DFT results

Calculations on the reaction Zr-O + HCl → Zr-Cl + H-O of one molecule with one Zr-O bond in glassy ZrO$_{2}$ (at one 2.05 Å bond picked as typical, with the attacked Zr bonded to 7 O, and the leaving O to 3 Zr at angles of 98° and 140° to the bond, in the product) with r2SCAN+rVV10 (remark: a learned potential made the glass; other bonds change too; the molecule falls apart with no barrier; the attacked bond doesn't fully break) yield a Bader charge on the attacked Zr atom of 2.64 e, a q$_{Bader}$(leaving O) of -1.37 e, a q$_{Bader}$(Cl of the molecule) of -0.72 e and a q$_{Bader}$(transferred H) of 0.62 e.
Calculations on the reaction Zr-O + H2O → Zr-OH + H-O of one molecule with one Zr-O bond in glassy Zr$_{2}$Al$_{2}$O$_{7}$ (at one 2.28 Å bond picked as typical, with the attacked Zr bonded to 8 O, and the leaving O to 2 Al and 2 Zr at angles of 99°, 102° and 135° to the bond, before the molecule comes) with r2SCAN+rVV10 (remark: a learned potential made the glass) yield a Bader charge on the attacked Zr atom of 2.65 e and a q$_{Bader}$(leaving O) of -1.54 e.